Calculated properties

1. anation of [Al(H$_{2}$O)$_{6}$]³⁺ by C$_{5}$H$_{8}$NO$_{2}$⁻ in aqueous medium to yield [Al(C$_{5}$H$_{9}$NO$_{2}$)(OH)(H$_{2}$O)$_{4}$]²⁺ and H$_{2}$O, ligand, in any protonation state: L-prolinate: r²SCAN-D4/SMD//B3LYP-D4 with no outer waters (remark: the same calculation in ωB97M-V/SMD missed its lab check; the method's mean absolute error on like measurements is 8.8 log units) log₁₀ K$_{bind}$ (25 °C) 20.6